First-principles data

[r2SCAN meta-GGA] SnGe7P16 (Pm): shear modulus of elasticity = 16 GPa, Young's modulus = 39 GPa
[r2SCAN meta-GGA] FeAs3 (Im-3): maximum magnetic moment on an individual atom = 1.30 Bohr magnetons, magnetization = 0.00 T, absolute spin polarisation at the Fermi level = 0.00 %, energy change from FM to the most stable non-FM ordering = -7 meV per magnetic atom